Formula	Symmetry	Functional	Result
vanadium(III) oxyfluoride (VOF)	R-3m	MACE-MPA-0 (machine-learned potential)	volume 10.2 Å³/atom
Cr3BiLi4O8	R-3m	DFT-r2SCAN	largest spin moment on one atom 2.900 μB